crystal, symmetry, system, theory, remark, result
Mo thermal ALD on Mo(111) with MoO2Cl2 as the precursor and Al(CH3)3 as the co-reactant, -, "doses: 10 Pa for 2 s then 100 Pa for 10 s, with 5 s purges", a mean-field microkinetic model on optB88-vdW//rev-vdW-DF2 (worse than guessing on published processes), "this model missed its lab check; a real surface may go on oxidising; no growth of Mo, with solid Al2O3 favoured; that may be false, as this functional puts deposition too far uphill", net Mo growth per cycle (200 °C) 0.00 atoms/nm²; net Mo growth per cycle (300 °C) 0.00 atoms/nm²; net Mo growth per cycle (400 °C) 0.00 atoms/nm²
hexagonal lanthanum oxide, -, "N–H complex (N_O–H_i), charge +1, spin 1/2, on the O site with 6 La at a mean 2.73 Å, about C1 symmetry, nucleus: La with 6 O at 2.31 to 2.79 Å and 1 N at 2.80 Å, 2.8 Å from the atom with the most spin", PBEsol on HSE06 geometries, this charge is never the stable one; another electronic state than HSE06's, net spin on the atom (in its Voronoi cell) 0.002 electrons
Ga dangling bond (backed by two As and one O) with added O near the interface of Al2O3 on cation-terminated In0.5Ga0.5As(001), -, "0.4 Å into the In0.5Ga0.5As from interface 1, the upper cation-terminated (001) face of In0.5Ga0.5As against Al2O3", HSE06 hybrid DFT, one site in one model; the passivant also bonds to other atoms; this method missed its lab check, isotropic As-75 hyperfine coupling of the atom with the most spin (charge state 0) 46.1 MHz
Nb-substituted perovskite KTaO3 (6 Nb on Ta sites per 8 formula units), -, "one quasi-random cell, stress-free, space group Cm, pseudocubic axes a ≤ b ≤ c", DFT-LDA, "the same calculation in r2SCAN+rVV10 missed its lab check; the cell is polar, so this may be a frozen ferroelectric's response; one mode may be slightly unstable; the soft mode is very sensitive to the pseudopotentials", soft-mode frequency along a 76 cm-1; soft-mode frequency along b 76 cm-1; soft-mode frequency along c 129 cm-1; soft-mode share of the ionic permittivity along a 0.15; soft-mode share of the ionic permittivity along b 0.15; soft-mode share of the ionic permittivity along c 0.16
a-InZnO (In:Zn = 2:1), -, "In atom (bonded to 5 O; to 6 O without the defect; 2.36 Å from the defect) at an O vacancy holding one H (charge +1; as H on metal; the missing O was bonded to 4 In; nearest metals In at 1.9 Å, In at 2.4 Å, In at 2.4 Å, In at 2.8 Å and Zn at 3.5 Å)", LAK on r2SCAN geometries, "such values missed their lab check, which had only other elements; a learned potential made the glass", quadrupole coupling C_Q of ¹¹⁵In -100 MHz
"bond-breaking step Ir(CH2CHCH2)3* → Ir(CH2CHCH2)2(CH2CHCH)* + H* on hydrogen-precovered iridium (211), 5.5 H nm⁻²", -, 1.82 nm² cell, optB88-vdW//rev-vdW-DF2, "the same calculation in rev-vdW-DF2 missed its lab check on clean surfaces' barriers; the barrier may be too high, as the path starts above the reactants' lowest state", "activation barrier from the adsorbed reactant 0.60 eV; energy of the transition state less that on the clean surface, both relative to the gas 2.39 eV"
HfZrO4, Pc, "Al on Hf's site next to F on O's site, polar orthorhombic phase, Hf and Zr in alternate (001) planes, charge -1, spin 1/2, on the O site with 2 Hf and 1 Zr at a mean 2.11 Å, about C1 symmetry, nucleus: Zr with 6 O at 2.05 to 2.25 Å and 1 F at 2.56 Å, with the most spin", HSE06 hybrid DFT, not checked against measurements, quadrupole coupling eQVzz/h of ⁹¹Zr -55.7 MHz; field-gradient asymmetry η 0.64
"Te-substituted β-Ga2O3 (C2/m, Te on Ga sites, Te/(Te+Ga) = 4.17 at.%, 1.6×10²¹ cm⁻³)", -, "periodic array of neutral dopants, site beside 6 O, at the undoped r2SCAN lattice, site symmetry m, no spin-orbit coupling", TASK on r2SCAN geometries, "not checked against measurements; another form is close in energy, and other methods may prefer it", calculated mean energy of the majority-spin Te p level in the gap (above the valence band edge) 3.60 eV; calculated bottom of the majority-spin Te p level in the gap (above the valence band edge) 3.47 eV; calculated top of the majority-spin Te p level in the gap (above the valence band edge) 3.68 eV; filling of the majority-spin Te p level in the gap 100 %; share on Te of the majority-spin Te p level in the gap 54 %
amorphous In-Ga oxide (In:Ga = 2:1), -, "Ga atom (with a share of the trapped electrons; neighbours O at 1.88, 1.94 and 1.95 Å; nearest metal In at 2.73 Å; 1.62 Å from the defect) at an O vacancy holding one H (charge -1; as H on metal; the missing O was bonded to 2 In and 1 Ga; nearest metals Ga at 1.6 Å, In at 1.9 Å, In at 2.4 Å, In at 3.1 Å and Ga at 3.1 Å)", LAK ΔSCF on r2SCAN geometries, "not checked against measurements; a learned potential made the glass; metals trap two of the electrons, and in HSE06 such forms are almost never as stable as charge +1; without the cell's charged background, about 0.2 eV higher per unit of positive charge", core-level Ga 2p binding-energy shift (relative to its element's mean in the defect-free film) -0.54 eV
amorphous In-Ga-Zn oxide (In:Ga:Zn = 1:2:1), -, "mean spectrum of 64 random O atoms, defect-free, 1 eV broadening, energy scale calibrated to ZnO's measured peak", r2SCAN with half a core hole, not checked against measurements; a learned potential made the glass, peak cross-section of the O K-edge absorption (the only peak) 0.98 Mb
Mg_i in amorphous Ta39Al14N47, -, "relaxed from the largest voids, mean over sites", PBEsol on r2SCAN geometries, the same calculation in r2SCAN missed its lab check; a learned potential made the glass; single hops understate the barrier to diffusion, barrier of the easiest single hop 1.35 eV; solution energy at the easiest hop's saddle (against bulk Mg) 1.92 eV
P-doped wurtzite GaN (8.33% anion substitution), -, "stress-free, Ga48P4N44 cell", HSE06 hybrid DFT, the same calculation in r2SCAN+rVV10 missed its lab check, optical permittivity perpendicular to c 5.50; optical permittivity along c 5.76